tetragonal BaMgAsF (P4/nmm), (100) facet, slab thickness = 13.1 Å / PBEsol / specific surface energy 0.79 J/m^2
monoclinic Sc$_{2}$Mo$_{2}$C$_{3}$ (C2/m), (001) facet, slab thickness = 15.5 Å / PBEsol / density of states within about 0.2 eV of the Fermi energy 0.537 states/eV per atom
In6AlPSb6 (P1) / HISS / computed largest gap near E$_{F}$ 1.153 eV / computed energy separation between the highest filled and lowest empty states 1.153 eV
monoclinic Ga$_{2}$AlB$_{2}$P$_{5}$ (Cm), Sn-on-Ga substitution (site 2 of 2), 1 of 10 replaced / N12 (remark: doubtful: it includes the strain energy of another functional's geometry) / substitutional energy 1.98 eV
orthorhombic ordered MgS$_{0.5}$Se$_{0.5}$ (Pmmn), (100) facet, slab thickness = 9.4 Å / PBEsol / ionization energy 4.90 eV
RuRh3 (Pm-3m), neutral Ru vacancy, 32-atom cell, Rh-rich / r2SCAN (remark: doubtful) / E$_{form}$ 1.23 eV
TaNbW2Co8 (P3m1), neutral Co vacancy (site 2 of 4), 36-atom cell, from the pure elements / r2SCAN+rVV10 (remark: doubtful: it includes the strain energy of another functional's geometry) / E$_{form}$ -1.37 eV
Nb3Mn8Si (P3m1), neutral Nb vacancy (next to 12 Mn, 3 Nb and 1 Si), 36-atom cell / r2SCAN (remark: doubtful) / average displacement of first-nearest-neighbor atoms away from the defect site 0.004 Å / largest displacement magnitude among host-lattice atoms 0.031 Å
rhombohedral tungstic oxide (R$\bar{3}$c) / r2SCAN (remark: doubtful) / m$_{h}$* (harmonic average over directions) 3.719 m0
NbV7Pd (Imm2) / MACE-MPA-0 (machine-learned potential) / volume 14.1 Å3/atom
Ti5Te4 (I4/m), (110) surface, 14.3 Å film / PBEsol / specific surface energy 0.52 J/m^2
tetragonal Hf$_{2}$In$_{5}$ (P4/mbm), (100) facet, slab thickness = 15.3 Å / HSE06 / density of states within about 0.2 eV of the Fermi energy 0.538 states/eV per atom
Sc2FeAl4Ge2 (I4/mmm), (101) surface, 7.8 Å film / r2SCAN / mean nearest-neighbour distance 2.532 Å / slab thickness between the outermost nuclei 7.119 Å / min. internuclear distance 2.367 Å
orthorhombic platinum monosilicide (Pnma), Mg-on-Si substitution, 1 of 16 replaced / HSE06 (remark: doubtful: it includes the strain energy of another functional's geometry) / substitutional energy -0.84 eV
MgZn2Se3 (I-4m2), (100) surface, 6.1 Å film / PBEsol+D3 (remark: doubtful: it includes the strain energy of another functional's geometry) / specific surface energy 0.70 J/m^2
orthorhombic Hf$_{3}$Mo$_{2}$Pd (Cmmm), (010) facet, slab thickness = 6.9 Å / PBEsol / density of states within about 0.2 eV of the Fermi energy 1.042 states/eV per atom
orthorhombic Pt$_{13}$Ag$_{3}$ (Amm2), Au-on-Ag substitution (next to 1 Ag and 11 Pt), 1 of 6 replaced / HSE06 / density of states within about 0.4 eV of the Fermi energy 0.859 states/eV per atom
hexagonal disodium diselenide (P6$_{3}$/mmc), (11$\bar{2}$0) facet, slab thickness = 11.6 Å / HSE06 / mean nearest-neighbour distance 2.671 Å / slab thickness between the outermost nuclei 9.303 Å / min. internuclear distance 2.424 Å
tetragonal CrIr (P4/mmm), (110) facet, slab thickness = 5.6 Å / r2SCAN (remark: doubtful: the cells may be in different spin or electronic states, so their differences needn't come from the stated change) / magnetization M 1.44 μ_B/atom
monoclinic ordered W$_{0.5}$Mo$_{0.5}$S$_{0.5}$Se$_{1.5}$ (P2/m) / r2SCAN+rVV10 (remark: doubtful) / electron band mass 0.60 m0
trigonal AcMoGeO$_{6}$ (P312), neutral interstitial H atom, 27-atom supercell, elemental reference states / PBEsol / E$_{form}$ 0.24 eV
Ta2WMo8 (C2/m) / rMS-RPBEl / density of states within about 0.4 eV of the Fermi energy 0.498 states/eV per atom
tetragonal Rb$_{2}$AgAuH$_{6}$ (I4/mmm) / WC / m$_{h}$* (harmonic average over directions) 0.428 m0
tetragonal WPt$_{3}$Cu$_{2}$ (P4/mmm), (110) facet, slab thickness = 3.9 Å / LDA / specific surface energy 2.88 J/m^2